Calculated properties

Crystal, Symmetry, System, Method, Remark, Result
pristine Cu2O(111), -, "etch step Cl2(g) → 2 Cl (each on 1 Cu), with the surface's Cu-Cu formed, and Cu-Cu and Cu-Cu parted (Cl2 breaking its Cl-Cl bond), cell area 1.24 nm²", r2SCAN+rVV10, "not checked against measurements; no saddle was found; the surface is metastable, as it has a lower form", Ea from the start of the path 0.00 eV
S_O near the amorphous Al2O3/MoS2 monolayer heterointerface, -, "3-coordinated site (all Al) in amorphous Al2O3, 3.6 Å away from interface 1", HISS, one site in one model; shallow levels aren't counted; includes a wider rearrangement of the stack, thermodynamically stable charge state for a Fermi energy at the VBM of single-layer MoS2 2 e; energetically most favourable defect charge with the Fermi level at the CB edge of a single MoS2 layer 0.00 e
the gas-phase reaction Hf(CH3)2Cp2 + HOSiH2OSiH2OH → Hf(OSiH2OSiH2OH)(CH3)Cp2 + CH4, -, path: direct proton transfer from the second OH; second reactant: a molecular model of a pair of neighbouring silanols; surface modeled: silica, PW6B95-D3(BJ)//ωB97X-D3(BJ), not checked against measurements, "Δ‡H at 298 K (singlet PES, referenced to separated reactants) -0.7 kJ/mol"
reaction Ru(CH2CHCHCH2)(PhEt)* → Ru(CH2CHCHCH)(PhEt)* + H* on Ru(0001) precovered with 0.6 PhEt per nm², -, "1.59 nm² cell, PhEt: ethylbenzene", harmonic transition-state theory on RPBE//rev-vdW-DF2, "may be too fast, as any rise to the separated fragments isn't counted", decadic logarithm of the reactive sticking coefficient at 300 °C in the absence of blocking by the layer -6.1
amorphous indium gallium zinc oxide with an atomic ratio of In:Ga:Zn = 4:1:1, -, "O atom (bonded to 2 In and 1 Ga; 3.18 Å from the defect) at interstitial H (charge -1; as H on metal; nearest metals Zn at 1.6 Å, In at 2.4 Å, Ga at 2.9 Å, In at 3.0 Å and In at 3.0 Å)", HSE06 on r2SCAN geometries, such values missed their lab check; a learned potential made the glass; usually not the lowest form at this charge, ¹⁷O quadrupole coupling C_Q (eQV_zz/h) 3.71 MHz
bixbyite In2O3, -, "Ba substitutional on In, In site with S6 symmetry, charge state -1, free-carrier scattering neglected, defect concentration 1 × 10²⁰ cm⁻³", PBEsol (partly with r2SCAN force constants) + T-matrix and Boltzmann transport, "the same calculation in r2SCAN missed its lab check on dopants that give free carriers; the defect's scattering is probably a little low; rough, as an atom is too loosely held to be harmonic", mean inverse phonon lifetime at 0.5 THz from defect-induced force-constant changes alone 0.044 ns⁻¹; mean inverse phonon lifetime at 1 THz from defect-induced force-constant changes alone 1.6 ns⁻¹; mean inverse phonon lifetime at 1.5 THz from defect-induced force-constant changes alone 17 ns⁻¹; mean inverse phonon lifetime at 2 THz from defect-induced force-constant changes alone 25 ns⁻¹; mean inverse phonon lifetime at 3 THz from defect-induced force-constant changes alone 60 ns⁻¹; mean inverse phonon lifetime at 4 THz from defect-induced force-constant changes alone 56 ns⁻¹
OZn, -, "defect pair of a Na substitutional on Zn and a Na substitutional on Zn, charge -1, spin 1/2, about Cs symmetry, nucleus: Zn with 4 O at 1.93 to 2.00 Å, 4.59 Å from the atom with the most spin, mean of 2 alike", r2SCAN on HSE06 geometries, -, CQ(⁶⁷Zn) -8.04 MHz; Voronoi spin population of the atom 0.004 electrons
near-interface In vacancy at HfO2 on In-terminated InAs(001), -, "3.5 Å into the InAs from interface 2, the lower cation-terminated (001) face of InAs against HfO2, at a site bonded to 4 As", HSE06, one site in one model; one charge is only metastable; the defect moves or rebonds away from this site; not converged with the cell's size; this method missed its lab check, "Et − Ev (+1/-1), InAs 0.62 eV; distance below the InAs CBM of the Fermi level at which charge states +1 and -1 have equal formation energy -0.37 eV; +1/-1 CTL referenced to the VBM of amorphous HfO2 2.73 eV; energy from the +1/-1 transition level up to the amorphous HfO2 CBM 2.82 eV"
bare monoclinic ZrO2(-111), -, "Cl atom (bonded to 3 F, and to O of the surface) of intact adsorbed ClF3, coverage 0.75 per nm²", r2SCAN on r2SCAN+rVV10 geometries, "at best metastable, as a reacted form is lower; less sure, as electrons probably drifted into a level that the hole pulls down", "Cl Bader charge (core-hole state, incl. hole charge) 1.03 e; ΔN_Bader of the adsorbate (core-hole state minus ground state, overestimates charge transfer) 0.75"
In substituting for Al near the a-Al2O3/a-InGa3Zn2O8 interface, -, "4-coordinated site (all O) in amorphous Al2O3, 2.3 Å away from interface 2", HSE06, one site in one model, "net spin magnetic moment in charge state 0 0.00 μB; minimum bond length at the In atom (In–O bond), charge state 0 2.007 Å; intrinsic atomic orbital (IAO) partial charge of In in charge state 0 1.30 e"
V_O–Al complex (2 Al in place of 2 Hf adjacent to the vacancy) near the HfO2/SiO2 interface (both amorphous), -, "z = 1.2 Å into amorphous HfO2, with z = 0 at interface 1", r2SCAN, one site in one model; shallow levels aren't counted; includes a wider rearrangement of the stack, charge state stable throughout the band gap of amorphous HfO2 0.00 e
MgO, -, "Tc substitutional on Mg, charge +3, spin 1, about D4h symmetry, nucleus: Mg with 6 O at 2.03 to 2.18 Å, 3.06 Å from the atom with the most spin, mean of 8 alike", PBEsol on HSE06 geometries, the isotropic part lacks core polarization, isotropic part of the ²⁵Mg hyperfine tensor -1.44 MHz; anisotropic ²⁵Mg hyperfine coupling constant b (A∥ = a + 2b) -0.23 MHz
amorphous InGaZnO4 surface with 6.9 OH groups per nm², -, "band of the bend of OH bonded to Ga and In (the higher in wavenumber of 2 such; one mode per cell) at the reacting site before the step O-AlCl2* + H2O → O-AlCl(OH)* + HCl (earlier: AlCl3 monomer binds at O-H and loses Cl as HCl), 1.2 nm² surface cell", r2SCAN+rVV10, "such values missed their lab check in r2SCAN+rVV10; one small patch, and a learned potential made the glass", harmonic wavenumber 1089 cm^-1; harmonic frequency of the deuterated isotopologue (D replacing H) 802 cm^-1
Ru substituting for Si at the coincidence interface of Si-terminated CoSi2(111) with Ru(0001), -, "energetically most stable site, one solute per 0.86 nm², matched 7:13 in surface cells, 5.2° rotated, Ru at 2% and 2% strain", r2SCAN, "an idealized interface, with no sites tried inside the Ru", nearest Si neighbor distance of the Ru solute 2.36 Å; nearest Co neighbor distance of the Ru solute 2.62 Å; Q_Bader(Ru solute) -0.88 e; Ru solute Voronoi volume 11.4 Å3
reaction Al(CH3)2Cl* → Al(CH3)Cl* + CH3* on Al/Sc-terminated Al3Sc(111) precovered with 2.5 (MeCp) per nm², -, supercell area of 2.03 nm², optB88-vdW//rev-vdW-DF2, "the same calculation in rev-vdW-DF2 missed its lab check on clean surfaces' barriers; the surface itself rearranges; the layer rearranges into a higher form than its reference, and a lower one may exist; may include a further rebuilding of the surface; the clean surface's cell may differ in width", "transition-state energy relative to that on the clean surface, both referenced to the gas phase 0.60 eV"
interstitially incorporated Ni in amorphous HfAl2O5, -, "charge state +2, averaged over cells", r2SCAN, a learned potential made the glass, Bader charge of Ni at the highest-energy point of the migration path 1.17 e; total magnetic moment at the transition state of migration 2 μB; nearest-neighbour distance of Ni at the migration saddle point 1.91 Å; E_strain of the glass (transition state of migration) 2.40 eV
surface step RuCl2* + H* → RuCl* + HCl* on the Al/Ru-terminated (110) face of RuAl, -, -, harmonic transition-state theory on RPBE//rev-vdW-DF2, "the barrier may be too low, as DFT didn't follow the whole path; the saddle is mainly another motion than the bond's breaking", "200 °C forward rate constant per site at unit coverages, log10(k/s⁻¹) -6.0; 300 °C forward rate constant per site at unit coverages, log10(k/s⁻¹) -2.4; 400 °C forward rate constant per site at unit coverages, log10(k/s⁻¹) 0.1; log10 of the site-normalized backward rate constant in s⁻¹ at unit coverages, 300 °C 5.9"
bare copper (100) substrate, -, "band of the Mo-O stretch of O bonded to Cu and Mo (one mode per cell) at the reacting site after the step MoO2Cl2 → MoO2Cl* + Cl*, 1.0 nm² surface cell", rev-vdW-DF2, such values missed their lab check in r2SCAN+rVV10; the product may have lower forms, harmonic wavenumber 834 cm^-1
Cu diffusion along the coincidence interface of Ru(0001) with Al-terminated α-Al2O3(0001), -, "matched at 3:1 surface cells, rotated by 30°, Al2O3 strained by -1.6% and -1.6%", r2SCAN, this method missed its lab check; an idealized interface; the cell's two interfaces act on each other across the thin layer, "energy of substitutional Cu relative to the lowest-energy Cu configuration there 0.00 eV; energy of the Cu_Ru–v_Ru pair above the most favourable Cu configuration there 1.25 eV; relative energy of the Cu interstitial or interstitialcy, referenced to the most stable Cu state there 2.65 eV"
amorphous Ga-Zn oxide (Ga:Zn = 1:2), -, "O atom (bonded to 1 Ga and 2 Zn at 1.84 to 2.03 Å), defect-free, quenched sample 6", HSE06 on r2SCAN geometries, such values missed their lab check; a learned potential made the glass, ¹⁷O quadrupole coupling C_Q (eQV_zz/h) 4.09 MHz
4H-CSi, "P63mc, hexagonal", "defect pair of a Be substitutional on Si and a Ti substitutional on Si, 4H polytype, charge -1, spin 1/2, on the hexagonal site of Si and the quasi-cubic site of Si, about C1 symmetry, nucleus: Si with 4 C at 1.86 to 1.90 Å, 1.86 Å from the atom with the most spin, the highest in isotropic coupling's size of 3 such", DD-PBE0 on HSE06 geometries, -, Voronoi spin population of the atom 0.006 electrons
bare monoclinic HfO2(001), -, "surface Hf atom (bonded to 6 O; 0.8 Å below the adsorbate-free surface's top heavy atom) beside intact adsorbed SiMe3(NHSiMe3), coverage 0.95 per nm²", r2SCAN+rVV10, "the surface is metastable, as it has a lower form; at best metastable, as a reacted form is lower; a bond of the surface opens", smallest bonded Hf–O distance 2.03 Å; maximum Hf–O bond length 2.25 Å
gas-phase abstraction WH2Cp2 + F → WHCp2 + HF, -, -, ωB97X-D3(BJ), -, q_Hirshfeld(W) in product 1 0.20 e; F-H bond length in the second product (bond formed by the reaction) 0.93 Å; MBO of the newly formed F–H bond in product 2 0.97; net charge on F in the second product from Hirshfeld population analysis -0.22 e
a bilayer of SnSSe (S-Sn-Se from the bottom) on GaSe in AbbA AcB stacking, -, "sites lettered from the bottom, anions in capitals, strained to a common lattice", optB86b-vdW, not checked against measurements, potential step ΔV (upper minus lower vacuum) 288.8 mV
"aqueous cleavage of the Si-Si bond of Si(OH)2-Si on an edge of a ten-atom cage cut from silicon and capped with H, as on a (100) face (a cluster model of silicon) by acid hydrolysis with H3O⁺", -, "reactants plus 3 explicit H2O, etchant conc. 1 M, direct non-adduct route", ωB97M-V/SMD//B3LYP-D4, "this method missed its lab check; probably too high, as the hydronium must stay beside the bond", gas-phase electronic contribution to ΔG‡ at 25 °C 156.6 kJ/mol; continuum solvation contribution to the Gibbs energy of activation at 25 °C -111.2 kJ/mol; ΔZPE term of the free-energy barrier ΔG‡ at 25 °C 11.4 kJ/mol; thermal enthalpy contribution to the Gibbs free energy of activation at 25 °C -7.3 kJ/mol; entropic contribution (−TΔS‡) to the Gibbs free energy of activation at 25 °C 70.8 kJ/mol
elementary step CHC(O)CHCC* + O* → CCCHC(C)O* + OH* on Rh(100), -, -, r2SCAN+rVV10//rev-vdW-DF2, the same calculation in rev-vdW-DF2 missed its lab check, Ea relative to separately adsorbed reactants 1.03 eV
aqueous ligand substitution [Sb(OH)6]⁻ + H4SiO4 → [Sb(H3SiO4)(OH)5]⁻ + H2O, -, "ligand, in any protonation state: silicate", DLPNO-CCSD(T)/CBS//B3LYP-D4 plus ωB97M-V/SMD solvation with no outer waters, "not checked against measurements, and ωB97M-V/SMD's mean absolute error on binding constants is 9.3 log units", log10(Keq) at T = 25 °C 2.6
polar orthorhombic (Pca21) HfO2 with Ce on 12.5% of the cation sites, -, "(001) film at -2% biaxial strain, one quasi-random Hf28Ce4O64 cell, uniform polarization reversal through the tetragonal structure", r2SCAN, not checked against measurements, "polarisation switching barrier 62.7 meV per formula unit; ΔE between final and initial polarization states, E_final − E_initial, with dopants kept on their original sites 5.2 meV per formula unit; Ps = ΔP/2 along the c axis 52.6 μC/cm2"
C2SiTi3, "P63/mmc, hexagonal", O bound to the Si vacancy, r2SCAN, "not checked against measurements; the lowest interstitial has a host atom off its site, which may take a high barrier to reach", log₁₀(N_vac/N_host) for a trapped O fraction of 0.5 at T = 100 °C -17.8; log₁₀(N_vac/N_host) for a trapped O fraction of 0.5 at T = 400 °C -10.0; log₁₀(N_vac/N_host) for a trapped O fraction of 0.5 at T = 800 °C -6.3
antiparallel bilayer of WGe2N4 in AbBcBbA AcCbCcA stacking, -, "sites labeled bottom to top, uppercase for anions and lowercase for cations", optB86b-vdW, not checked against measurements, ΔE relative to AbBcBbA BaAcAaB stacking 87.33 meV per unit cell; interlayer distance between facing atomic planes 3.417 Å
CuCl2(001), -, "reaction Cu* + 2 Cl* + iPrOH(g) → Cu vacancy + CuCl(OiPr)(g) + HCl(g) at a top Cu atom (originally bonded to 4 Cl), 1.67 nm² cell", HSE06-D3(BJ)//r2SCAN+rVV10, r2SCAN+rVV10 missed its lab check on which materials etch; a lower magnetic state may exist; its electronic state is in doubt, ΔE_rxn per atom removed (overall reaction) 4.31 eV
AlN, -, "defect pair of a Zr substitutional on Al and a N-site vacancy, charge 0, spin 1, about Cs symmetry, nucleus: Al with 4 N at 1.87 to 1.90 Å, 5.31 Å from the atom with the most spin, mean of 2 alike", PBEsol on HSE06 geometries, -, ²⁷Al CQ 1.80 MHz; Voronoi spin population of the atom 0.007 electrons